Formula & Case & Theory & Remark & Log10 of an upper bound on the high-pressure rate constant in s⁻¹ (200 °C) & Log10 of an upper bound on the high-pressure rate constant in s⁻¹ (300 °C) & Log10 of an upper bound on the high-pressure rate constant in s⁻¹ (400 °C) \\
\hline
gas-phase reaction AlMe3(thf) → AlMe3 + THF & thf: tetrahydrofuran & a collision-limit estimate on PBE0-D3(BJ) & not checked against measurements & 8.6 & 10.3 & 11.4 \\